DFT results

1. CuMnCl3 (R-3): r2SCAN+U+rVV10 volume 20.9 Å³/atom
2. Sc4N3 (C2/m): r²SCAN volume 13.2 Å³/atom
3. CaF2-type PtGa2: r²SCAN density 10.62 g/cm³, energy above competing phases -44 meV/atom, cohesive energy 4.41 eV/atom, states at Fermi level 0.36 per eV per atom
4. TiSCl (Pmmn), (001) surface: r2SCAN+rVV10 surface energy 0.15 J/m2